Calculated properties

crystal	space group	system	measured	method	remark	net spin moment [μB/atom]
Mn-Au-Ag compound Mn2Au4Ag3	C2/m	-	-	r²SCAN	-	0.99
chromium manganese selenide (Cr3MnSe8)	R-3m	-1.5% biaxial strain in the (0001) plane	-	HSE	-	0.84
Li-Er-Bi compound Li3ErBi2	P-3m1	-	-	PBEsol+SOC	-	0.40
Ni3Fe	Pmmn	-3% biaxial strain in the (001) plane, other dimensions held	unstrained Ni3Fe (Cu3Au type, Pm-3m): saturation moment per atom = 1.2 μB (ordered, approximate)	HSE	-	1.34
sodium gadolinium ruthenium hydride (NaGdRuH6)	F-43m	-	-	PBEsol+U+SOC	-	0.77
Cr-Ru-Al compound CrRu3Al2	Cmmm	-	-	SOGGA11	-	0.01
CoCrS2Br2	-	2D form, -1% uniaxial strain along a shortest lattice vector	-	LDA	-	0.50
KTlMnSnI6	R3	on the lattice of TlAgMnSnI6	-	TASK	-	0.50
elemental iron	Fm-3m	spins up-up-down-down	Fe (α, bcc): saturation moment per atom = 2.2 μB (low temperature)	PBEsol+SOC	-	0.00
MnGe2O5	P-1	on the lattice of HgGe2O5	-	HSE	-	0.62
manganese tin germanide (MnSnGe)	I4mm	spins up-down-up-down	-	LDA	-	0.00
gadolinium copper oxide	I4/mmm	-	-	PBEsol+SOC	-	1.98
Fe4STe3	P4mm	+1.5% biaxial strain in the (001) plane	-	MGGAC	-	1.31
La2MnZnAs2O2	P-4m2	-	-	BLYP	-	0.00
yttrium manganese platinum arsenide (Y2MnPt4As3)	P-4m2	-	-	mBEEF	-	0.46
barium manganese fluoride (BaMn2F6)	P-31m	-	-	mBJ	-	1.11
Fe2Co5Ni3	P3m1	on the lattice of Ru2Co5Ni3	-	GGA-PBEsol	-	1.50
Pt-Co-Ni compound PtCoNi14	Amm2	-	-	optPBE-vdW	-	0.64
Co5In2Ni	R3m	+1% biaxial strain in the (10-10) plane	-	HISS	doubtful: the cells may be in different spin or electronic states, so their differences needn't come from the stated change	1.34
B2 RhFe	Pm-3m	-	saturation moment per atom = 1.85 μB (CsCl-type, polycrystal, 52.0 at.% Rh; high-temperature ferromagnetic phase, extrapolated to 0 K, magnetization)	WC	-	2.10
Ca4FeNi2C5	C2/m	-3% biaxial strain in the (001) plane	-	r²SCAN	not the ground state	0.16
Mn-Al compound MnAl3	P42/mnm	+0.8% biaxial strain in the (001) plane	-	GGA-PBEsol	-	0.25
nickel molybdenum oxide (NiMoO3)	R-3	-	-	HSE	-	0.20
chromium gallium fluoride (CrGaF6)	P3	-	-	GGA-PBEsol	-	0.38
bismuth vanadium chloride (BiVCl6)	R-3	+1% uniaxial strain along [0001]	-	r²SCAN	-	0.25
molybdenum vanadium telluride (MoVTe4)	P-3m1	-1% biaxial strain in the (0001) plane	-	r2SCAN+rVV10	-	0.17
Co-Pt-Cu compound Co2Pt2Cu3	I4mm	-	-	r2SCAN+rVV10	-	0.64
Nb-Co compound NbCo	R-3m	-	-	MS-PBEl	-	0.73
TiNbMo2O6	R3	at 2.5 GPa	-	GGA-PBEsol	-	0.06
Co-Pt-Fe compound Co3Pt2Fe3	R-3m	-	-	r2SCAN+rVV10	-	2.00
Ni2SiO4	Fd-3m	-	-	TPSS	-	0.00
copper(II) aluminate	Fd-3m	-	-	r²SCAN	-	0.14